DFT results

At the RPBE on rescaled PBEsol geometries level, adsorbed atomic H on the (111) surface of Cu [Fm-3m] (unreconstructed, with the B step (close-packed, with a triangular microfacet), on the vicinal (332) surface with terraces 11.7 Å wide, one H per 7.6 Å of step, with H at the step, in an fcc hollow, bonded to 2 Cu of the step's edge and 1 Cu of the terrace) (remark: not checked against measurements; sensitive to the k-mesh) shows an energy relative to the most stable terrace site of -0.07 eV.
According to RPBE on rescaled PBEsol geometries, adsorbed N* on the (0001) facet of Ru [P6₃/mmc, #194] (dense-packed B step with triangular microfacets, non-reconstructed (01-19) vicinal with an A-B-A-B step sequence and 10.5 Å mean step spacing, hcp-site N* at the step, bound to 1 Ru_edge and 2 Ru_terrace, one every 8.1 Å of step) (remark: not checked against measurements) has an energy relative to the most stable terrace site of 0.30 eV.